Calculated properties

Crystal  Symmetry  Functional  Wavelength (dip in reflectance) [nm]  Reflectance (dip in reflectance) [%]
Ti4IrIn  C2/m  r2SCAN  400  47